DFT results

[B3LYP-D4/C-PCM] first transition state (TS1) in the aqueous reaction of H2O with In(OH)2(H2O)-SbH2 (InSb model cluster, In-Sb bond cleavage), 3 further explicit waters, in pure water, hydrolysis; at this point: 2 In-O bonds form and In-Sb breaks: In-Sb distance (bond to the leaving group) = 3.833 Å, magnitude of the imaginary frequency = 72 cm-1